First-principles data

crystal  symmetry  system  method  remark  result
ordered Hf₀.₅Zr₀.₅O₂  Pc  Y atom occupying a Hf lattice site paired with a Sc atom occupying a Hf lattice site (YHf–ScHf), polar orthorhombic phase, Hf and Zr in alternate (001) planes, charge -1, spin 1/2, about C1 symmetry  r2SCAN on HSE06 geometries  this charge is never the stable one  total spin population on the Hf atoms -0.01 electrons; total spin population on the O atoms 1.03 electrons; total spin population on the Sc atoms -0.02 electrons; total spin population on the Y atoms 0.00 electrons; total spin population on the Zr atoms -0.02 electrons
NiSi (nickel monosilicide)  Pnma  arsenic–carbon pair, where arsenic replaces silicon and carbon is displaced from the center of a vacant nickel site,, MnP type structure, 96-site supercell, 3.41 Å apart, on lattice sites 3.93 Å apart, sharing 1 host neighbour, C beside 4 Si and 1 Ni  PBEsol on rescaled r2SCAN geometries  not checked against measurements; may include binding to the vacancy beside C; the interaction reaches far, so further shells and periodic images may matter  E_b (positive if bound) 0.103 eV
otherwise H-covered AlN(0001)  -  reaction C2H5* → H* + C2H4(g) (β-hydride elimination; the group's β H atom goes to a surface Al atom that is two bonds from its site) at two neighbouring top atoms (Al-C2H5 and Al-H), H on three top atoms in four, 1.00 nm² cell  transition-state theory on ωB97M-V//r2SCAN+rVV10  not checked against measurements; the products lie above the transition state  log10 of the rate constant in s⁻¹ at 1100 °C 10.4; log10 of the rate constant in s⁻¹ at 1350 °C 10.9; log10 of the rate constant in s⁻¹ at 1600 °C 11.3
4H-SiC  P63mc  Ge on Si's site next to O on C's site, 4H polytype, charge +1, spin 1/2, on the hexagonal site of C and the quasi-cubic site of Si, about Cs symmetry, nucleus: C with 4 Si at 1.87 to 1.89 Å, 4.64 Å from the atom with the most spin  HSE06  -  smallest-magnitude principal value of the ¹³C hyperfine tensor 15.7 MHz; middle principal component of the carbon-13 HFC tensor (ordered by magnitude) 15.8 MHz; largest-magnitude principal component of the carbon-13 HFC tensor 20.7 MHz; core-polarization correction to the ¹³C Fermi-contact hyperfine coupling -1.39 MHz
a single Fe adatom on Ir(100)  -  -  r2SCAN+rVV10  -  d(ad–Ir), shortest, most stable site 2.48 angstrom; adsorption height at the most stable site, measured from the clean surface's topmost atom 1.59 angstrom; net Bader charge at the lowest-energy adsorption site 0.70 e; magnitude of the adatom's Hirshfeld magnetic moment (spin only) at the lowest-energy site 3.52 μB
gaseous Hf(N(CH3)2)3I  -  -  ωB97X-D3(BJ)  -  μ 3.60 D
Sc(MeCp) adsorbed on Sc/Si-terminated ScSi(010) (axes c < a < b)  -  -  r2SCAN+rVV10//rev-vdW-DF2  the same calculation in rev-vdW-DF2 missed its lab check  formation energy referenced to solid Sc and gas-phase CH₄ and H₂ 5.61 eV
a-InGaZnO (In:Ga:Zn = 2:3:1)  -  O atom (bonded to 2 In and 1 Ga; 3.45 Å from the defect) at an O vacancy holding one H (charge +1; as H on metal; the missing O was bonded to 2 In and 2 Ga; nearest metals Ga at 1.9 Å, Ga at 2.4 Å, In at 2.4 Å, In at 2.8 Å and In at 3.4 Å)  LAK on r2SCAN geometries  such values missed their lab check; a learned potential made the glass  ¹⁷O quadrupolar coupling constant C_Q 4.42 MHz
α-cristobalite SiO2(101) with 2.4 OSiMe3 and 2.4 OH per nm²  -  intact adsorbed InCl3, coverage 0.61 per nm²  r2SCAN on r2SCAN+rVV10 geometries  one of several forms of this termination  ΔVL on adsorption with respect to the adsorbate-free substrate 0.46 eV
a-HfO₂ on monolayer WSe₂  -  O atom (bonded to 3 Hf at 1.99 to 2.17 Å; 0.2 Å from the defect's centre; 6.2 Å into the amorphous HfO2 from the interface) at an O vacancy (charge +2; 6.4 Å into the amorphous HfO2 from the interface) in a stack  r2SCAN ΔSCF on HSE06+D3(BJ) geometries  atoms' shifts narrowly missed their lab check; one small model of the interface; includes a wider rearrangement of the stack; an unsure alignment; atoms move off their sites; the defect has rebonded away from its first site  O 1s chemical shift from the average binding energy in the bulk-like region of the amorphous HfO₂ in the absence of the defect 0.70 eV
amorphous indium gallium oxide with an atomic In:Ga ratio of 1:2  -  O atom (neighbours Ga at 1.85 Å (which has 4 O), Ga at 1.89 Å (4 O), Ga at 2.05 Å (5 O); 2.8 Å from the defect) at an O vacancy (charge +2; the missing O was bonded to 1 In and 2 Ga; nearest metals In at 2.1 Å, Ga at 2.2 Å, Ga at 2.4 Å, Ga at 3.0 Å and Ga at 3.7 Å)  LAK on r2SCAN geometries  such values missed their lab check; a learned potential made the glass; includes a lasting rearrangement of the glass  ¹⁷O quadrupolar coupling constant C_Q -6.10 MHz; asymmetry parameter η of the electric field gradient tensor 0.76
aqueous cleavage of the Si-N bond of Si(OPO(OH)2)(OH)2-NHSiH3 (a cluster model of nitride in phosphoric acid) by HF2⁻ with NH4⁺  -  3 further explicit waters, etchant at 1 mol/L, its parts already together, associative path  ωB97M-V/SMD//B3LYP-D4  this method missed its lab check  reactant complex (RC) electronic energy relative to infinitely separated reactants -72.4 kJ/mol; electronic energy change from the isolated reactants to the first TS (silicon–fluorine bond formation and hydrogen transfer) -65.2 kJ/mol; electronic energy of the adduct intermediate relative to the separated reactants -125.4 kJ/mol; electronic energy of the second transition state (Si–N bond breaking) with respect to the isolated reactants -102.1 kJ/mol; electronic energy of the product complex relative to the isolated reactants -174.7 kJ/mol
adsorbed Al adatom on a free-standing single puckered layer of SnS  -  -  rev-vdW-DF2  such values missed their lab check  (+1/+2) level relative to the valence band maximum -0.34 eV; (+1/+2) level's depth below the conduction band minimum 1.85 eV; charge-state transition energy E(+2/+1) on the absolute vacuum scale -5.13 eV; (-1/+1) level relative to the valence band maximum 1.31 eV; (-1/+1) level's depth below the conduction band minimum 0.20 eV; charge-state transition energy E(+1/-1) on the absolute vacuum scale -3.48 eV
reaction MoH2Cp2* + H* → MoH2(Cp)* + CpH* on Mo(110) precovered with 11.4 H per nm²  -  1.75 nm² cell  harmonic transition-state theory on rev-vdW-DF2  this method missed its lab check on clean surfaces' barriers; an adsorbate's ring lies on the surface, and has nearly left its metal; an adsorbed state may be short-lived; the barrier may be far too high, as the path may not begin at the reactant's lowest pose; the barrier may be too low, as DFT didn't follow the whole path; DFT didn't follow the whole path; may be too fast, as any rise to the separated fragments isn't counted  log10 k_fwd (s⁻¹ per site, unit coverages) at 200 °C -7.2; log10 k_fwd (s⁻¹ per site, unit coverages) at 300 °C -3.6; log10 k_fwd (s⁻¹ per site, unit coverages) at 400 °C -1.1
amorphous indium gallium oxide with an atomic In:Ga ratio of 1:5  -  H atom (neighbours Ga at 1.51 Å (which has 3 O), In at 2.17 Å (6 O); nearest O at 2.13 and 2.40 Å) at an O vacancy with one H 3.3 Å away (charge 0; as H on metal; the missing O was bonded to 3 Ga; the metals nearest to the vacant site are Ga at 1.4 Å, Ga at 1.8 Å, Ga at 2.2 Å, Ga at 3.2 Å and Ga at 3.6 Å)  HSE06 on r2SCAN geometries  not checked against measurements; a learned potential made the glass; this form is never the stable one in HSE06  isotropic hyperfine constant A_iso of ¹H 5.9 MHz; smallest-magnitude principal value of the ¹H hyperfine tensor 4.5 MHz; ¹H hyperfine interaction along the principal axis of second-strongest coupling 5.1 MHz; ¹H A-tensor principal value (largest by absolute value) 8.1 MHz
gas-phase addition Ir(Me-amd)(CO) + Si₂H₆ = Ir(Me-amd)(SiH₃)₂(CO)  -  Me-amd: N,N'-dimethylacetamidinate  ωB97M-V//ωB97X-D3(BJ)  this method missed its lab check on transition metals' reaction enthalpies  enthalpy of reaction at 298 K -288.4 kJ/mol; Gibbs free energy of the products relative to the reactants at 100 °C and 1 bar -220.4 kJ/mol; Gibbs free energy of the products relative to the reactants at 200 °C and 1 bar -201.9 kJ/mol; Gibbs free energy of the products relative to the reactants at 300 °C and 1 bar -183.6 kJ/mol; Gibbs free energy of the products relative to the reactants at 400 °C and 1 bar -165.4 kJ/mol
α-alumina  -  F atom occupying an O lattice site paired with a Ca atom occupying an Al lattice site (FO–CaAl), charge -1, spin 1/2, about C1 symmetry, nucleus: O with 4 Al at 1.82 to 2.04 Å, 2.03 Å from the atom with the most spin  HSE06  this charge is never the stable one  ¹⁷O isotropic hyperfine coupling constant -151 MHz; A_dip(¹⁷O) (A∥ = A_iso + 2A_dip) -10.4 MHz; oxygen-17 quadrupole coupling constant (QCC) 2.41 MHz; η_Q 0.63; spin density integrated over the atom's Voronoi cell 0.099 electrons; PAW-sphere s spin population of the atom 0.016 electrons
a-InGaZnO (In:Ga:Zn = 1:3:2)  -  O atom (bonded to 2 Ga and 2 Zn; to 2 Ga and 1 Zn without the defect; 2.80 Å from the defect) at an O vacancy with one H 3.6 Å away (charge -1; as H on metal; the missing O was bonded to 1 Ga and 3 Zn; the metals nearest to the vacant site are Zn at 1.2 Å, Ga at 1.6 Å, Zn at 2.4 Å, Ga at 3.0 Å and Ga at 3.5 Å)  r2SCAN  not checked against measurements; a learned potential made the glass; metals trap two of the electrons, and in HSE06 such forms are almost never as stable as charge +1; without the cell's charged background, about 0.2 eV higher per unit of positive charge; with the core hole its sign may differ  initial-state oxygen 1s core-electron binding energy minus its mean value in the film without defects 0.59 eV; change in the atom's initial-state O 1s binding energy on introducing the defect 0.38 eV
gas-phase protolysis TiH(CH3)Cp2 + H2 → TiH2Cp2 + CH4  -  -  ωB97X-D3(BJ)  -  ΔS_rxn at 298 K and 1 bar 13.7 J/(mol K); vibrational zero-point term in Δ_rH 13.3 kJ/mol
gaseous CH2NMe2  -  name: dimethylaminomethyl radical  binary-encounter-Bethe (BEB) theory on G0W0 levels//ωB97X-D3(BJ)  not checked against measurements  total ionisation cross section σ_ion for 8 eV electrons 0.255 Å²; total ionisation cross section σ_ion for 10 eV electrons 0.573 Å²; total ionisation cross section σ_ion for 12 eV electrons 0.990 Å²; total ionisation cross section σ_ion for 15 eV electrons 1.88 Å²; total ionisation cross section σ_ion for 20 eV electrons 4.24 Å²; total ionisation cross section σ_ion for 30 eV electrons 7.88 Å²
cubic SrTiO₃ (Pm-3m) containing 1.0×10²¹ cm⁻³ substitutional Y on Sr sites (6.25% site fraction)  -  periodic array of neutral dopants, at the undoped r2SCAN lattice, no spin-orbit coupling  HSE06 on r2SCAN geometries  this method missed its lab check; forms that distort the whole host were lower  Fermi level relative to the valence band maximum 3.555 eV; electron effective mass from the plasma frequency 0.691 m_0; unscreened Drude plasma energy 1.45 eV
ZrSi₂ (zirconium disilicide)  Cmcm  freestanding 0.73-nm-thick (001)-oriented thin film, 4 atomic layers, 300 K, current along [1-10]  PBEsol + non-self-consistent spin-orbit coupling on rescaled r2SCAN geometries  not checked against measurements  ballistic electrical conductance per unit width with a rigid -0.2 eV shift of the Fermi level 4.42 G₀/nm; ballistic electrical conductance per unit width with a rigid -0.1 eV shift of the Fermi level 4.88 G₀/nm; ballistic electrical conductance per unit width with a rigid +0.1 eV shift of the Fermi level 4.42 G₀/nm; ballistic electrical conductance per unit width with a rigid +0.2 eV shift of the Fermi level 3.96 G₀/nm
Al(CH₃)F₂ adsorbate on Rh(100)  -  -  r2SCAN+rVV10//rev-vdW-DF2  the same calculation in rev-vdW-DF2 missed its lab check on binding energies; some starts fell apart, so it may be short-lived  harmonic-oscillator adsorption free energy at 10 Pa, 200 °C -0.39 eV; harmonic-oscillator adsorption free energy at 10 Pa, 300 °C -0.15 eV; harmonic-oscillator adsorption free energy at 10 Pa, 400 °C 0.09 eV
the reaction Ni(CH2CHCH2)* → Ni(CH2CHCH)* + H* on Ni(111)  -  -  rev-vdW-DF2  this method missed its lab check  activation barrier relative to the adsorbed reactant 0.57 eV
cubic diamond (carbon)  -  substitutional Pd impurity (PdC), net spin 0 μB at charge +2 and 1 μB at charge +1  HSE06  such barriers missed their lab check, and real ones can be far lower  classical hole capture barrier at charge +1 from the configuration coordinate diagram 0.69 eV; activation barrier for capture of a hole at charge +1, Marcus model 0.45 eV
solid Zr2(C6H15NSi)2(NMe2)4 (C6H15NSi has SMILES CC[Si]([N-2])(CC)CC)  -  molecular crystal, space group P21/c, 2 formula units per primitive cell, hypothetical packing copied from the Ti analogue  PBE0-D4//rev-vdW-DF2  the same calculation in rev-vdW-DF2 missed its lab check on differences between like compounds; melting and decomposition are ignored; this method overstates metal-organics' vapor pressures, on average over tenfold  vapour pressure at 25 °C expressed as log₁₀(p/Pa) -2.0; vapour pressure at 150 °C expressed as log₁₀(p/Pa) 4.0; vapour pressure at 200 °C expressed as log₁₀(p/Pa) 5.5; vapour pressure at 250 °C expressed as log₁₀(p/Pa) 6.7; solid–vapour equilibrium temperature at 1 Torr 375 K
Cd-substituted InAlP₂ (P-4m2, 6.25% of Al atoms replaced, dopant density 6.8×10²⁰ cm⁻³)  -  ordered alloy, periodic array of neutral dopants, at the undoped r2SCAN lattice, no spin-orbit coupling  LAK on r2SCAN geometries  not checked against measurements  energy of the conduction-band valley at fractional position 0.21 along the Γ→Z line relative to the conduction-band minimum, undoped host 0.137 eV; change on doping in the energy of the conduction valley at 0.21 of the way from Γ to Z relative to the band edge -0.013 eV; energy of the R-point conduction-band valley above the conduction-band minimum (undoped host) 0.323 eV; change on doping in the energy of the conduction valley at R relative to the band edge -0.029 eV
gaseous InCl2(NMe2)  -  name: dichloro(dimethylamido)indium  G0W0@ωB97X-D3(BJ)//ωB97X-D3(BJ)  not checked against measurements  electron binding energy of occupied level 8, numbered downward from the highest with degenerate levels taken together 14.2 eV; electron binding energy of occupied level 9, numbered downward from the highest with degenerate levels taken together 14.4 eV; electron binding energy of occupied level 10, numbered downward from the highest with degenerate levels taken together 15.5 eV; electron binding energy of occupied level 11, numbered downward from the highest with degenerate levels taken together 15.8 eV; electron binding energy of occupied level 12, numbered downward from the highest with degenerate levels taken together 16.5 eV; electron binding energy of occupied level 13, numbered downward from the highest with degenerate levels taken together 20.3 eV
the reaction SiH2I2* → SiHI2* + H* on Si-terminated tetragonal MoSi2(112) precovered with 3.6 (Cp) per nm²  -  1.65 nm² cell  r2SCAN+rVV10//rev-vdW-DF2  the same calculation in rev-vdW-DF2 missed its lab check on clean surfaces' barriers; the layer rearranges into a higher form than its reference, and a lower one may exist; the search may have missed a lower arrangement of the layer; the barrier may be too low, as DFT didn't follow the whole path  activation barrier relative to the adsorbed reactant 1.47 eV; reverse barrier referenced to the products adsorbed separately 1.36 eV; E_TS relative to the gas-phase reactant 1.04 eV
regular O atom (as a self-trapping site) near the interface of amorphous Al2O3 on amorphous InGaZn4O7  -  5.6 Å into the amorphous InGaZn4O7 from interface 1, at a site bonded to 1 In + 2 Zn  TASK  one site in one model; one charge is only metastable; the glass itself may hold the carrier; the same calculation in HSE06 missed its lab check  E(+1/0) − E_V, with E_V of amorphous InGaZn₄O₇ -0.11 eV
orthorhombic (Pca2_1) Hf₀.₅Zr₀.₅O₂(001) ferroelectric capacitor with Ti-terminated TiN(111) electrodes at zero bias  -  8 cation planes thick, ordered alloy, rock-salt TiN strained to fit the film, abrupt single-domain model, polarization counted from cubic fluorite, with 1/2 O added and 1/2 H added for each outermost cation at its top interface  LDA on r2SCAN+rVV10 geometries  not checked against measurements  change in mean electron barrier of both interfaces on polarization reversal (P_up − P_down) 0.37 eV; energy difference between the two polarisation directions (upward minus downward) -0.13 J/m²
amorphous indium gallium oxide with an atomic In:Ga ratio of 2:1  -  Ga atom (bonded to 5 O; 2.54 Å from the defect) at an O vacancy with one H 2.8 Å away (charge -1; as H on metal; the missing O was bonded to 2 In and 2 Ga; the metals nearest to the vacant site are In at 1.8 Å, Ga at 1.9 Å, In at 2.2 Å, Ga at 2.5 Å and Ga at 3.6 Å)  LAK on r2SCAN geometries  such values missed their lab check; a learned potential made the glass; metals trap two of the electrons, and in HSE06 such forms are almost never as stable as charge +1; includes a lasting rearrangement of the glass  C_Q (e²qQ/h) of ⁷¹Ga 20.3 MHz